Computed values

- rhombohedral ordered Na<sub>0.5</sub>Li<sub>0.5</sub>Ta<sub>0.5</sub>Nb<sub>0.5</sub>O<sub>3</sub> [R3]: LAK (remark: doubtful: it includes the strain energy of another functional's geometry) energy of mixing from Li2TaNbO6 and Na2TaNbO6 in the R3 structure 14.87 meV/atom